{"formula": "tetragonal CoPt₈", "sg": "I4/mmm", "case": "(100) surface plane, t_film = 16.5 Å", "xc": "vdW-DF2", "DOS near EF (about ±0.2 eV) [states/eV per atom]": 1.449, "DOS spin polarization near EF [%]": -22.56, "largest single-site spin moment (m_max) [μ_B]": 1.954}